- β-Ga2O3 (C2/m, monoclinic), Hg(Ga), charge 0, spin 1/2, on the Ga site with 6 O at a mean 2.00 Å, about C1 symmetry, nucleus: O with 2 Ga at 1.84 to 1.95 Å and 1 Hg at 2.14 Å, 2.14 Å from the atom with the most spin: DD-PBE0 on HSE06 geometries isotropic hyperfine interaction with the oxygen-17 nucleus -43.7 MHz, anisotropic part b of the ¹⁷O hyperfine interaction (A∥ = a_iso + 2b) -39.7 MHz, electric quadrupole interaction constant eQV_zz/h of O-17 6.88 MHz, Voronoi spin population of the atom 0.234 electrons
- CaF2 (Fm-3m, cubic), (O(F)–F(i)) defect complex, in its lowest form at each charge: HSE06 (remark: the spin is unsure; not checked against measurements) ΔE_f (q = 0) at a hydrostatic volume change ΔV/V_0 = -1.5% 75 meV, ΔE_f (q = 0) at a hydrostatic volume change ΔV/V_0 = +1.5% -73 meV, formation energy shift for q = 0 under -2% in-plane biaxial strain on (001), energetically preferred orientation 146 meV, formation energy shift for q = 0 under +2% in-plane biaxial strain on (001), energetically preferred orientation -147 meV, ΔE_form (-1% strain, uniaxial stress ∥ [110], q = 0, most stable orientation) 7 meV, ΔE_form (+1% strain, uniaxial stress ∥ [110], q = 0, most stable orientation) -30 meV
- bare C54-TiSi2(001), C atom (in C3H9Si; bonded to 3 H and Si; one of 2 alike) of reacted SiMe3F (split into C3H9Si (on Si and Ti) and F (on Ti)), coverage 0.64 per nm²: PBEsol ΔSCF on r2SCAN+rVV10 geometries (remark: its lab check passed, but had no case like this; the thin slab distorts; the surface is metastable, as it has a lower form; other products may be lower) C 1s binding energy (referenced to the Fermi level, calibrated to one measured line) 284.42 eV
- gas-phase dissociative ionization e⁻ + SbMe2Ph → SbMe2⁺ + Ph + 2 e⁻: B2GP-PLYP-D3(BJ)//ωB97X-D3(BJ) (remark: not checked against measurements) thermodynamic energy threshold E_thr at 0 K 10.50 eV
- ligand-exchange reaction (cod)PtH(CH3) + AlH3 → (cod)PtH2 + AlH2(CH3) in the gas phase, cod: 1,5-cyclooctadiene: PW6B95-D3(BJ)//ωB97X-D3(BJ) (remark: not checked against measurements; one step's saddle wasn't found in DFT) relative enthalpy ΔH of the singlet TS in step 1 of 2 at 298 K (separated reactants as zero) -68.8 kJ mol⁻¹
- Ga solute at the Σ13 (320)/[001] symmetrical tilt grain boundary of fcc Cu, most stable site, one solute atom per 0.69 nm²: r2SCAN r_min(Ga–Cu) measured from the solute 2.67 Å, Bader charge of the gallium solute 0.27 e, volume of the Voronoi polyhedron around the Ga solute 13.8 Å³
- β-Si3N4(0001) (OH: 6.0 nm⁻², NH: 6.0 nm⁻²), etch step (*N)2(*NH)Si(OH) + HF(g) + H2O(g) → (*N)2(*NH)SiF + H2O(g) + H2O(g) (HF replacing OH, with H2O as the proton's relay), 1.50 nm² cell: r2SCAN+rVV10 (remark: one edge is a state of the slab's back; the surface is metastable, as it has a lower form) energy of the highest occupied state of the initial slab, referenced to vacuum -6.62 eV, lowest unoccupied orbital energy of the initial slab on the absolute vacuum scale -1.99 eV, E_HOMO − E_vac of the slab (after the step, any gaseous product desorbed) -6.57 eV, lowest unoccupied eigenvalue of the reacted slab, referenced to the vacuum level, with no gas-phase products present -1.94 eV
- wurtzite GaN, (Mn(Ga)–V(Ga)) defect complex, charge 0, spin 5/2, about Cs symmetry, nucleus: Mn with 4 N at 1.72 to 1.98 Å, part of the defect and with the most spin: r2SCAN on HSE06 geometries (remark: not checked against measurements; may be spin-contaminated) ⁵⁵Mn NQCC (eQV_zz/h) 63.1 MHz
- monoclinic HfO2, (Si(Hf)–Zr(Hf)) defect complex, charge -1, spin 1/2, about C1 symmetry, nucleus: O with 3 Hf at 2.05 to 2.15 Å, 2.75 Å from the atom with the most spin: HSE06 atomic p spin population ρ_p (PAW sphere) 0.012 electrons
- rutile (TiO2), Tc(Ti), net spin 3 μB at charge 0 and 2 μB at charge -1: HSE06 (remark: depends on the cell's size; from an extrapolated curve; such barriers missed their lab check, and real ones can be far lower) classical electron trapping barrier from configuration-coordinate potential energy curves, defect charge 0 before capture 0.04 eV, non-radiative electron-capture barrier by Marcus theory, starting from charge state 0 0.05 eV
- Si(110) terminated with 1 ML H (one per top Si atom) and carrying an extra 9.6 H/nm², 1.25 nm² cell: r2SCAN+rVV10 (remark: a rebuilt layer, which a real surface needn't reach) back bonds broken per computational cell 11
- one H atom filling a single Zr vacancy 4.6 Å beneath the Si-terminated (021) facet of ZrSi2, axes c < a < b, H sits at the side of the vacancy, whose formation is included: rev-vdW-DF2 (remark: this method missed its lab check on pure metals) E_subst(H_Zr) relative to ½ H2(g) and Zr(s) 4.47 eV
- AlEt3 adsorbed on α-cristobalite SiO2(101) with 4.9 F per nm², coverage 0.61 per nm², intact: r2SCAN+rVV10 distortion energy of the surface on adsorption 0.04 eV, ΔE_def of the adsorbate 0.07 eV, adsorbate-slab interaction energy, excluding deformation energies -0.80 eV, nonlocal correlation contribution to the adsorption energy (dispersion) -0.38 eV
- sapphire (Al2O3), Tc(Al), charge +1, spin 3/2, about C3 symmetry, nucleus: Al with 6 O at 1.85 to 1.98 Å, 3.52 Å from the atom with the most spin, mean of 3 alike: DD-PBE0 on HSE06 geometries aluminum-27 nuclear quadrupole coupling eQV_zz/h -1.61 MHz, Voronoi spin population of the atom 0.003 electrons
- aqueous conversion of [Mg(C6H5O2)(H2O)4]⁺ (octahedral, singlet, ligand bound by 1 phenolic O and 1 phenolic OH, protonated at coordinated phenolic O) to [Mg(C6H5O2)(H2O)5]⁺ (octahedral, singlet, ligand bound by 1 phenolic O, protonated at phenolic O), balanced by liquid water; ligand, in any protonation state: catecholate: r2SCAN-D4/SMD//B3LYP-D4 with no outer waters (remark: not checked against measurements) ΔG° at 25 °C 6.2 kJ mol⁻¹
- a single Rh adatom at a close-packed step of Nb(110): transition-state theory on PBEsol (remark: the same calculation in r2SCAN+rVV10 missed its lab check on barriers) Γ_hop per path on the terrace at 25 °C 18000 s⁻¹, Γ_hop per path on the terrace at 100 °C 710000 s⁻¹, Γ_hop per path on the terrace at 250 °C 4.7e+07 s⁻¹, Γ_hop per path on the terrace at 400 °C 4.7e+08 s⁻¹
- amorphous 1:4:1 indium-gallium-zinc oxide, metal with a share of the trapped electrons at an O vacancy holding one H (charge -1; with two electrons trapped on metals): r2SCAN (remark: such values missed their lab check; a learned potential made the glass; some sites may ionize in a larger cell; some sites include a lasting rearrangement of the glass; most sites are probably less stable than at charge +1) absolute ⁷¹Ga C_Q (highest of 31 sites where that metal is Ga) 44.1 MHz, 1σ site-to-site scatter of the unsigned ⁷¹Ga quadrupole coupling C_Q (e²qQ/h) for 31 sites where the atom in question is Ga 9.3 MHz, site-averaged size of the nuclear quadrupole coupling constant C_Q of ⁷¹Ga over 23 sites with 3 O neighbors 24.0 MHz, site-averaged size of the nuclear quadrupole coupling constant C_Q of ⁷¹Ga over 4 sites with 4 O neighbors 19.4 MHz
- solid Cr(C6H6FN)(CO)3 (C6H6FN has SMILES Nc1ccc(F)cc1), molecular crystal, space group Pnma, 4 formula units per primitive cell: r2SCAN+rVV10//rev-vdW-DF2 (remark: the same calculation in rev-vdW-DF2 missed its lab check on differences between like compounds; melting and decomposition are ignored; a very soft mode may overstate the entropy and pressure) log10 vapour pressure (Pa) at 25 °C -6.3, log10 vapour pressure (Pa) at 100 °C -1.7, log10 vapour pressure (Pa) at 150 °C 0.5, log10 vapour pressure (Pa) at 200 °C 2.2, sublimation point at 1 Torr 472 K
- the reaction Mo(CO)6* → Mo(CO)5* + CO* on Si-terminated tetragonal MoSi2(112) precovered with 6.1 Cl per nm², 1.65 nm² cell: r2SCAN+rVV10//rev-vdW-DF2 (remark: the same calculation in rev-vdW-DF2 missed its lab check on clean surfaces' barriers; the surface itself rearranges; the search may have missed a lower arrangement of the layer; may include a further rebuilding of the surface; it binds differently on the clean surface) ΔE_a,app (covered − clean), with gas-phase reference states 0.86 eV
- CaMgSi2O6 in non-crystalline form, one H2O molecule, at one cell's lowest site, centred 2.38 Å from the nearest atom of the undisturbed glass, closest contact H to O 1.68 Å: PBE0-D3(BJ) on r2SCAN+rVV10 geometries (remark: not checked against measurements; a learned potential made the glass; bonds of the glass change; for the intact gas, which may also react with the glass) energy of solution from the gas phase (negative if energetically favourable) -1.24 eV
- substitutional Cl on a Ti site at the C54 TiSi2(001)/N-terminated wurtzite AlN(000-1) coincidence interface, substituting for Ti 1.6 Å from the interface plane, one solute atom per 0.79 nm², matched at 4:9 surface cells, rotated by 0.1°, AlN strained by 2.5% and 1.9%, with a the shortest axis and c the longest: r2SCAN (remark: not checked against measurements; an idealized interface, with no sites tried inside the AlN; the solute relaxes over 1 Å off that site) energy change on moving the solute from a substitutional site in bulk TiSi2 to the segregation site -2.59 eV
- sublimation In2(C4H11OSi)2(CH2SiMe3)4(s) → In2(C4H11OSi)2(CH2SiMe3)4(g) (C4H11OSi has SMILES C[Si](C)(C)C[O-], CH2SiMe3 has SMILES C[Si](C)(C)[CH2-]), molecular crystal, space group P-1, 2 formula units per primitive cell, hypothetical packing copied from the Ga analogue: PBE0-D4//rev-vdW-DF2 (remark: the same calculation in rev-vdW-DF2 missed its lab check on differences between like compounds) static-lattice sublimation energy 148.0 kJ mol⁻¹, Δ_subH at 298 K 144.3 kJ mol⁻¹, D4 contribution to ΔE_sub (static) 187.3 kJ mol⁻¹
- a single B adatom on W(211): r2SCAN+rVV10 (remark: this method missed its lab check on barriers; the program warned about an electronic state; the slab's magnetism may be an artefact) E_d (hopping, easiest direction) 1.003 eV
- amorphous 3:1:1 indium-gallium-zinc oxide, O atom (bonded to 3 In and 1 Zn; 3.15 Å from the defect) at an O vacancy holding one H (charge -1; as H on metal; the missing O was bonded to 3 In and 1 Zn; nearest metals In at 2.0 Å, Zn at 2.2 Å, In at 2.3 Å, In at 2.3 Å and Ga at 3.0 Å): r2SCAN (remark: such values missed their lab check; a learned potential made the glass; it may ionize in a larger cell; metals trap two of the electrons, and in HSE06 such forms are almost never as stable as charge +1; includes a lasting rearrangement of the glass) C_Q(¹⁷O) 2.38 MHz, electric field gradient asymmetry parameter 0.62